When hexagonal EuHg7P16 [P-6m2] is calculated with r²SCAN+rVV10, the theoretical band gap is 0.0 eV.
When Cu7V12O33 [P-1] (element: Cu, temperature: 600, vacancies: 0) is calculated with PET-OMat corrected by r²SCAN+U, by classical dynamics (remark: an upper limit), the log tracer diffusion coefficient of Cu (or its upper limit) at 600 K in the perfect crystal is -5.29 log₁₀ of cm²/s and the log10 of Cu's ionic conductivity (or its upper limit) at 600 K in the perfect crystal, in dynamics under a potential corrected by DFT is 0.22 S/cm.
We ran r2SCAN on tetragonal SrHfN2 (001) [P4/nmm] (remark: on (001), C next to Sr, H to N) and found that its energy of CH4's fragments side by side in r2SCAN is 0.05 eV.
When Zn3Ga6Ge3As4P8 [C2] is calculated with r2SCAN, the density is 4.57 g/cm³, the energy above competing phases is 7 meV/atom and the cohesive energy is 3.37 eV/atom.
When tetragonal Rb3Ba4Ca8Si5As2 [P4/mmm] is calculated with r²SCAN+rVV10, the mean surface energy of the equilibrium shape is 0.28 J/m², the share of the equilibrium shape on its main form of face is 73 %, the flatness of the equilibrium shape is 5.38, the elongation of the equilibrium shape is 1, the sphericity of the equilibrium shape is 0.59 and the formation energy of a 5 nm particle is -0.507 eV per atom.
When TaSeCl [P31m] is calculated with vdW-DF-cx, the volume is 21 Å³/atom.
We ran revTPSS on monoclinic Cu2RuI5 [Cm] and found that its formation energy is 0.0 eV/atom.
We ran r2SCAN on orthorhombic ScReN3 (011) [Cmcm] and found that its work function is 5.0 eV.
When triclinic Lu14Si14O47 [P1] is calculated with r2SCAN, the net magnetic moment is 0.0 μB/atom.
When orthorhombic YSc2Mo4Ge2Si2 [Immm] is calculated with r2SCAN, the volume is 18 Å³/atom.
We ran r2SCAN on the (0001) surface of Co3Ir2Pt [P3m1] (slab: large) and found that its adsorption energy of H2O by r2SCAN is -0.27 eV.
We ran r2SCAN on triclinic NaMo2O5 [P-1] and found that its bulk modulus is 119 GPa.
We ran r²SCAN+rVV10 on monoclinic Cd6Si2As5Cl5 (001) [C2] and found that its surface energy is 0.3 J/m2.
When the (11-20) surface of CaYGa2As3 [P3m1] is calculated with r2SCAN (remark: on (11−20), N next to Ca and Y, H to As), the energy of NH3's fragments side by side in r2SCAN is -1.26 eV.
We ran r2SCAN on MnP-type RhSi (010) and found that its work function is 4.8 eV.
We ran r²SCAN+rVV10 on orthorhombic KBaHgSeSF (114) [Pmmn] and found that its surface energy is 0.3 J/m2.
When stannite-type Cu2MgSnS4 is calculated with r²SCAN+rVV10, the density is 4.07 g/cm³, the energy above competing phases is 29 meV/atom and the cohesive energy is 3.95 eV/atom.
We ran r2SCAN on cubic LiCu3HfTe4 [P-43m] and found that its formation energy is -0.5 eV/atom.
We ran r2SCAN on monoclinic Ca3HfZrO7 [P21] and found that its net magnetic moment is 0.0 μB/atom.
We ran r²SCAN+rVV10 on trigonal Zr3C2 (0001) [P-3m1] and found that its work function is 4.6 eV.
We ran r²SCAN+rVV10 on rhombohedral Sr2La2O5 (10-17) [R-3m] (remark: perhaps lowered by a distortion) and found that its surface energy is 1.2 J/m2.
We ran r2SCAN on hexagonal Ag2GaO3 [P63/mcm] and found that its shear modulus is 40 GPa and its Young's modulus is 109 GPa.
When tetragonal CsHgBr2Cl [P4/mmm] is calculated with r²SCAN+rVV10, the bulk modulus is 33 GPa.
When monoclinic Ag2HgSnSeS3 [Cm] is calculated with r²SCAN+rVV10, the density is 5.90 g/cm³, the energy above competing phases is 31 meV/atom and the cohesive energy is 3.09 eV/atom.